Crystal & System & Functional & Average distance between the defect Al atom and 3 neighboring O atoms [Å] \\
\hline
C-type yttrium(III) oxide & complex of a Hf dopant on an Y site and an Al dopant on an Y site, q = 0, point group C1 & HSE06 at r2SCAN's lattice & 1.826 \\